[optB88-vdW] monoclinic Ba2N2C2S2ICl (space group Pm, monoclinic): alloy formation enthalpy from the P21/m parent compounds BaNCSCl and BaNCSI = 21.72 meV per atom